ordered Zr<sub>0.5</sub>Hf<sub>0.25</sub>Ti<sub>0.25</sub>Si in Pm, superlattice with a 1 + 1 repeat by DFT-r2SCAN => mean distance from Ti to its 7 nearest neighbours 2.694 Å, mean distance from Hf to its 7 nearest neighbours 2.717 Å
B2 Ti1 V1 in Amm2, superlattice with a 1 + 1 repeat by DFT-r2SCAN => mean distance from Ti to its 7 nearest neighbours 2.332 Å
ordered NiZr<sub>0.5</sub>Ti<sub>0.5</sub> in Pm, superlattice with a 1 + 1 repeat by DFT-PBEsol => mean distance from Ti to its 7 nearest neighbours 2.596 Å, mean distance from Zr to its 7 nearest neighbours 2.625 Å